{"compound": "the gas-phase protolysis ReCl5 + CH3CH(CH3)OH → Re(CH3CH(CH3)O)Cl4 + HCl", "method": "ωB97X-D3(BJ)", "newly formed Re–O bond distance in product 1 [Å]": 1.80, "MBO of the newly formed Re–O bond in product 1": 1.28, "Hirshfeld charge of Re in the first product [e]": 0.52, "newly formed H–Cl bond distance in product 2 [Å]": 1.28, "H–Cl Mayer bond order in the second product (new bond)": 0.99}
{"compound": "LaF3 (0001) surface", "system": "ligand transfer F* + TiCl4 → Cl* + TiFCl3, which hands Cl to a top La atom (originally bonded to 9 F; already with 2 Cl in place of as many F), A = 1.33 nm² per surface cell", "method": "r²SCAN+rVV10", "remark": "other bonds change too", "Cl-La separation at the saddle point (bond formed in the reaction) [Å]": 2.94, "Ti-F separation at the saddle point (bond formed in the reaction) [Å]": 1.79, "interatomic Ti-Cl distance in the activated complex (bond cleaved by the reaction) [Å]": 3.15, "F-La distance at the transition state, a bond that the reaction breaks, shorter of two [Å]": 2.58, "F–La distance at the saddle point, longer of two bonds broken by the reaction [Å]": 5.42, "lower bound on the barrier's imaginary frequency along the reaction coordinate at the transition state [cm⁻¹]": 18}
{"compound": "dissociation of adsorbed Ir(CH2CHCH2) into adsorbed Ir(CH2CHCH) and adsorbed H on the Si-terminated (011) surface of IrSi (b < a < c setting) precovered with 15.3 Si per nm²", "system": "lateral cell area: 1.57 nm²", "method": "rev-vdW-DF2", "remark": "this method missed its lab check on clean surfaces' barriers; the surface itself rearranges; an adsorbed state may be short-lived; the layer is metastable", "forward barrier Ea,fwd, referenced to the adsorbed reactant [eV]": 2.38}
{"compound": "bare RuAl(110)", "system": "ordered monolayer of the phosphonic acid C6H6F9O3P (R-PO(OH)2 → RPO3H* + ½ H2, R = 1H,1H,2H,2H-perfluorohexyl), 3.19 molecules per nm², 2 per cell", "method": "rev-vdW-DF2", "remark": "not checked against measurements; r2SCAN+rVV10's magnetism here may be an artefact", "monolayer formation energy per molecule from the uncoated substrate and the vapor (negative values favorable) [eV]": -2.33, "ΔE_rxn per unit area (vs uncoated surface + gas, negative if exothermic) [eV/nm²]": -7.4, "substrate workfunction (WF) before SAM deposition [eV]": 4.96}
{"compound": "the gas-phase ligand exchange WHCl4 + SiH4 → WH2Cl3 + SiH3Cl", "method": "PW6B95-D3(BJ)//ωB97X-D3(BJ) (ωB97X-V for some structures)", "remark": "not checked against measurements; strong spin-orbit coupling is left out", "doublet TS enthalpy relative to isolated reactants (T = 298 K) [kJ/mol]": 34.2}
{"compound": "an O vacancy near the interface of ZrO2/SiO2 on Si(001)", "system": "3.7 Å into the amorphous ZrO2 from interface 3, the second interface of SiO2 with ZrO2, at a site bonded to 3 Zr", "method": "HSE06 hybrid DFT", "remark": "one site in one model; a metastable level; this method missed its lab check", "+1/0 trap level above the silicon valence band edge [eV]": 0.57, "thermodynamic transition level (+1/0), energy below the conduction band minimum of Si [eV]": 0.55, "(+1/0) charge transition level above the VBM of amorphous ZrO2 [eV]": 3.81, "depth of the (+1/0) defect level below the conduction band edge of amorphous ZrO2 [eV]": 1.25, "(+1/0) charge transition level above the VBM of amorphous SiO2 [eV]": 4.42, "depth of the (+1/0) defect level below the conduction band edge of amorphous SiO2 [eV]": 3.05}
{"compound": "hafnium mononitride", "space_group": "Fm-3m", "system": "Rh diffusion via vacancies, replacing nitrogen, with a nitrogen-site vacancy as its partner", "method": "r2SCAN meta-GGA", "remark": "not checked against measurements", "solute–vacancy binding enthalpy at 0 K (positive when the pair is bound) [eV]": 0.01}
{"compound": "180° wall with an (010) wall plane in the polar o-phase (Pca2_1) of Hf0.125Zr0.875O2", "system": "wall type with switched tetragonal distortion and zero relative shift of the polar layers, equivalent locally to Pbca, one random distribution of the cations, 168 sites in the model", "method": "HSE06 on r²SCAN+rVV10 geometries", "remark": "not checked against measurements", "σDW [mJ/m²]": -4}